## KCoCrF6 (P-1)
r2SCAN+U results
hole mass (at 3° from a): 9.7 m_e